## MoCl(a) → Mo(a) + Cl(a) dissociation step on the Si-terminated Mo5Si3(110) facet
rev-vdW-DF2 results
molybdenum-chlorine distance in the activated complex (bond being broken): 3.58 Å
magnitude of the imaginary vibrational wavenumber at the saddle point, slab kept rigid: 27 cm⁻¹
net adsorbate charge at the transition state from Bader analysis: -0.63 e
ZPVE correction to the forward barrier height: -0.01 eV